PBEsol run on FeAu3Al2 (space group P4/mmm, no. 123) finished: cell length a = 3.115 Å, length of lattice vector c = 9.485 Å, density ρ = 12.64 g/cm^3, mean distance to the closest neighbouring atom = 2.687 Å, average nearest-neighbor distance around Au (CN = 8) = 2.712 Å
r²SCAN run on SrPtH4 (space group Immm), neutral Cu interstitial, 36-atom cell finished: maximum atomic displacement in the host lattice = 0.750 Å
r²SCAN run on YAlGe (space group I4/mmm, no. 139), neutral vacant Al site, 30 atoms per supercell, pure elements as reference finished: formation energy = 0.25 eV
PBEsol run on PtV2Te6, substitutional As on the Te site (next to 1 Pt and 2 V) in a sheet, 1 out of 18 finished: energy of substitution = 0.50 eV